Calculated properties

crystal & space group & case & method & remark & result \\
\hline
ZnGeAs$_{2}$ (110) (I$\bar{4}$2d)/SiGe (110) (F$\bar{4}$3m) & - & - & r2SCAN+rVV10 & - & interfacial dipole shift -0.13 eV \\
Rh$_{2}$BaGeAs & I4mm, tetragonal & - & r2SCAN & - & energy of the lowest-lying plasmon 15.14 eV; spectral extent of optical hyperbolicity 0.00 eV \\
Ca2IrGa3 & P63/mmc & - & r2SCAN & - & magnitude of C$_{Q}$(Ir) 132 MHz; highest-frequency Ir NQR line 66.2 MHz \\
Rb2CoTe3O12 & R-3m & - & r2SCAN & - & mean atoms-in-molecules (AIM) basin volume for Rb 26.2 Å^3; mean atoms-in-molecules (AIM) basin volume for Co 6.7 Å^3; mean atoms-in-molecules (AIM) basin volume for Te 8.5 Å^3; mean atoms-in-molecules (AIM) basin volume for O 13.7 Å^3 \\
BaPd2AuP & P4/nmm & - & r2SCAN & - & electric field gradient V$_{zz}$ at Au -29.4 ×10²¹ V/m²; Au quadrupolar asymmetry parameter η$_{Q}$ 0.00 \\
PuCu$_{2}$LaO$_{2}$Se$_{2}$ & P4mm, tetragonal & - & r2SCAN & - & net spin moment 0.62 Bohr magnetons per atom \\
melt-quenched amorphous SiAlLaO$_{x}$ (Si:Al:La = 40:36:24) & - & - & r2SCAN+U with HSE06's shift & a learned potential made the glass & theoretical Tauc-plot optical bandgap 6.205 eV; refractive index at 633 nm 1.712 \\
SrZrNi10 & Pmmm & - & r2SCAN + SOC & - & anisotropy constant K 0.40 MJ/m³; magnetocrystalline anisotropy energy 0.040 meV per magnetic atom; μ₀H_K 3.7 T; magnetic hardness parameter 2.57; upper limit of the energy product 15 kJ/m³ \\
Ni$_{14}$CoMn & Amm2, orthorhombic & - & r2SCAN + SOC & - & anisotropy constant K 0.026 MJ/m³; magnetocrystalline anisotropy energy 0.0017 meV per magnetic atom \\
amorphous Al0.9Ga0.1O1.5 on InGaP2 & - & - & r2SCAN & a learned potential made the glass; this method failed its lab check & dielectric film density 3.172 g/cm³; insulator's high-frequency relative permittivity ε$_{∞}$ 2.747 \\
Al$_{4}$Ir$_{2}$La$_{3}$ & C2/m, monoclinic & 193Ir Mössbauer effect & r2SCAN & - & Ir Mössbauer ΔE$_{Q}$ 1.86 mm/s; electric field gradient V$_{zz}$ at Ir 11.1 ×10²¹ V/m²; Ir quadrupolar asymmetry parameter η$_{Q}$ 0.72 \\
Fe$_{3}$La$_{2}$ & P$\bar{3}$m1, trigonal & - & r2SCAN + SOC & - & La orbital magnetic moment (spin quantization axis along c) -0.023 μB; lanthanum orbital moment m$_{orb}$ for S ∥ a -0.016 μB \\
AuMnSb$_{2}$ & Pm, monoclinic & - & r2SCAN & - & magnitude of C$_{Q}$(Au) 39.3 MHz; highest-frequency Au NQR line 19.8 MHz \\
Hf$_{4}$Co$_{2}$IrCu & No. 166 & - & r2SCAN & - & magnitude of C$_{Q}$(Ir) 30.4 MHz; highest-frequency Ir NQR line 15.2 MHz \\
Sn$_{3}$Zn$_{3}$Cu$_{6}$Se$_{4}$S$_{8}$ & Cm, monoclinic & F replacing Se, site at 0.22 0 0.42, multiplicity 2, Wyckoff letter a & HSE06 & - & (1+/1−) CTL above the VBM 0.70 eV; (1+/1−) CTL below the CBM 0.22 eV \\
Sn$_{3}$InAu$_{3}$ & R$\bar{3}$, rhombohedral & 197Au Mössbauer effect & r2SCAN & - & Au Mössbauer ΔE$_{Q}$ 1.23 mm/s; electric field gradient V$_{zz}$ at Au 10.8 ×10²¹ V/m²; Au quadrupolar asymmetry parameter η$_{Q}$ 0.65 \\